Simulation summary

According to r2SCAN, the nitrogen-on-oxygen substitutional defect in amorphous indium-gallium-zinc oxide (In:Ga:Zn molar ratio of 10:1:1) (O site whose first coordination shell was In, Zn, In and In at 2.08, 2.09, 2.11 and 2.52 Å, respectively) (remark: a learned potential made the glass; not checked against measurements, and a related check on crystals missed; a single hole may be bound too weakly; one site in one model; may include the glass's own relaxation) has a transition level below conduction band (+1/0) of 0.05 eV, a transition level below conduction band (0/-1) of 0.36 eV, a transition level above valence band (+1/0) of 0.83 eV and a transition level above valence band (0/-1) of 0.53 eV.
At the B2GP-PLYP-D3(BJ)//ωB97X-D3(BJ) level, the gas-phase ion-pair formation e⁻ + MgH(NMe2) → MgH⁺ + NMe2⁻ + e⁻ (remark: not checked against measurements) shows a thermochemical threshold energy at 0 K of 9.44 eV.
According to PBEsol ΔSCF on r2SCAN+rVV10 geometries, a surface Ga atom (bonded to 3 O, and to O of the adsorbate; 1.3 Å below the adsorbate-free surface's top heavy atom) beside intact adsorbed hexafluoroacetylacetone (enol) on a-InGaZnO4 with OH coverage of 6.9 nm⁻² (surface coverage 0.86 nm⁻²) (remark: its lab check passed, but had no case like this; one small patch, and a learned potential made the glass; the surface is metastable, as it has a lower form; its calibration, in a metal, may not carry over; at best metastable, as a reacted form is lower; a bond of the surface opens) has a core-level Ga 2p3/2 binding energy (from the vacuum level of the adsorbate-free surface, calibrated to one measured line) of 1122.32 eV.
According to PBEsol, a pseudomorphic Pt film on Al(110) (remark: the same calculation in r2SCAN+rVV10 missed its lab check on wetting; the first layer mixes with or tears the substrate; a layer relaxed to another structure in this method; a form with a torn or sheared substrate is lower; includes a change of the substrate itself) has an energy per atom to add monolayer 3 from the unstrained bulk metal of -0.05 eV.
According to PBEsol, the Ti-terminated rock-salt TiN(111) / bcc Mo(110) junction (layers bottom-up, 9:10 surface cells, max. strain 0.7%, close-packed directions parallel) (remark: the same calculation in r2SCAN missed its lab check; an idealized interface) has a work of adhesion (between the lower TiN and the upper Mo) of 5.27 J/m².
At the HSE06//r2SCAN+rVV10 level, isolated Ni_ad on Cl:Si(100)-(2×1) (one Si–Cl bond per dimer atom) (remark: the same calculation in r2SCAN+rVV10 missed its lab check on barriers; it lies within the top layers, so is no ordinary adatom) shows a hopping diffusion barrier in the easiest direction of 1.050 eV and a hopping diffusion barrier in the second easiest direction of 1.144 eV.
According to rev-vdW-DF2, SiH3CH3 on δ-Ni2Si(100), Ni-terminated, in the b < a < c axis setting (remark: this method missed its lab check) has an adsorption energy (negative if bound) of -1.80 eV and a formation energy (against CH4(g), SiH4(g) and H2(g)) of -1.55 eV.
At the transition-state theory on HSE06-D3(BJ)//r2SCAN+rVV10 level, the reaction O-H* + MoO2Cl2 → O-MoO2Cl* + HCl at a full inhibitor layer of pyridine (bound by pyridine → pyridine*; 2.1 per nm²), less one molecule per cell, on amorphous SiO2 with 4.1×10¹⁴ OH/cm² (surface cell area 1.45 nm², p = 10 Pa) (remark: not checked against measurements; one patch of a glass that a learned potential made; the slab has a lower form; with estimated vibrations) shows a log10 of the net rate per site in s⁻¹, ignoring competing reactions (250 °C) of 1.4, a log10 of the net rate per site in s⁻¹, ignoring competing reactions (400 °C) of 1.0 and a log10 of the net rate per site in s⁻¹, ignoring competing reactions (550 °C) of 0.8.
At the HSE06-D3(BJ)//r2SCAN+rVV10 level, the reaction [C2H3O2]H* + HfCl4 → [C2H3O2]HfCl3* + HCl at a full inhibitor layer of acetic acid (bound by AcOH + OH* → C2H3O2* + H2O; 3.9 per nm²) on amorphous Ta2O5 with 4.7×10¹⁴ OH/cm² (lateral cell area: 1.27 nm²) (remark: not checked against measurements; one patch of a glass that a learned potential made; the slab has a lower form) shows a reaction energy (from the separated reactants to the adsorbed products) of -0.86 eV and a reaction energy (from the separated reactants to the separated products) of -0.58 eV.
At the RPBE on r2SCAN geometries level, slip by 1/2[1-11] on the (110) plane in cubic AlIr in Pm-3m (normal strain of +3% across the plane (positive = tensile), σ⊥ held at the resulting value and its work included) (remark: not checked against measurements; the energy rises all the way to the end) shows a unstable stacking fault energy (relaxed only along the normal) of 779 mJ/m².
At the B2GP-PLYP-D3(BJ)//ωB97X-D3(BJ) level, the gas-phase ion-pair formation e⁻ + WO2(OiPr)2 → WO(OiPr)2⁺ + O⁻ + e⁻ (remark: not checked against measurements) shows a thermochemical threshold energy at 0 K of 12.57 eV.
According to rev-vdW-DF2//r2SCAN+rVV10, HF adsorbed on a free monolayer of MoS2 (coverage 0.72 per nm², intact) (remark: not checked against measurements) has an adsorption energy (negative if bound) of -0.14 eV.
At the optB86b-vdW level, AA-stacked bilayer WS2 (parallel, AbA AbA) (P⊥ = 8 GPa, sites bottom → top, anions uppercase) (remark: not checked against measurements; sensitive to the choice of valence shells) shows an energy (enthalpy) relative to AbA BcB stacking of 310.07 meV per unit cell and an interlayer spacing between the facing atomic planes of 3.131 Å.
According to rev-vdW-DF2, an adlayer of PhMe on Mo(110) (1.75 nm² cell) (remark: not checked against measurements) has a mean adsorption energy per adsorbate (negative if bound) (0.6 per nm²) of -2.66 eV, a mean adsorption energy per adsorbate (negative if bound) (1.1 per nm²) of -2.63 eV, a mean adsorption energy per adsorbate (negative if bound) (1.7 per nm²) of -2.55 eV and a mean adsorption energy per adsorbate (negative if bound) (2.3 per nm²) of -2.42 eV.
According to LAK + Boltzmann transport, melt-quenched Al2O3 thin film on CsCl-type OsAl(110) (49×10¹⁸ atoms/m² layer, arithmetic mean of 2 samples, lateral supercell area 102 Å²) (remark: the same calculation in r2SCAN missed its lab check on pure metals; a learned potential made the layer; the bare face reconstructs in this cell) has a diffuseness 1 - p of electron scattering (share of drift momentum lost, 0 if specular) of 0.744, an added resistivity times thickness per surface of a thick film (averaged over current directions) of 8.24 μΩ cm nm, an added resistivity times thickness per surface of a thick film (current along [001]) of 4.65 μΩ cm nm and an added resistivity times thickness per surface of a thick film (current along [1-10]) of 11.83 μΩ cm nm.
According to HSE06 ΔSCF on r2SCAN+rVV10 geometries, an O atom (bonded to C and Si; one of 3 alike) of gaseous trimethoxy(propyl)silane (Si(nPr)(OMe)3) (gas phase, single molecule) has a core-level O 1s binding energy (from the vacuum level, calibrated to one measured line) of 537.74 eV and a core-level O 1s binding-energy shift (relative to O bonded to 2 H in gaseous H2O) of -2.16 eV.